{"formula": "a-InGaZnO4 (cooling rate 270 K/ps)", "case": "O atom (neighbours Zn at 1.90 Å (which has 4 O), Zn at 1.97 Å (4 O), Zn at 2.01 Å (4 O), In at 2.27 Å (6 O)), quenched structure 3, no defects, broadening of 1 eV, energy axis shifted so the ZnO peak matches experiment", "xc": "r²SCAN with half a core hole", "remark": "such values missed their lab check; a learned potential made the glass", "O K-edge XANES onset energy at σ = 0.25 Mb [eV]": 532.08, "centroid energy of the O K-edge absorption spectrum between 528 and 548 eV [eV]": 538.66, "photon energy of the 1st of 3 absorption maxima at the oxygen K edge [eV]": 535.7, "O K-edge photoabsorption peak location (no. 2 of 3) [eV]": 538.7, "energy position of peak 3 of 3 in the O K-edge absorption spectrum [eV]": 544.0}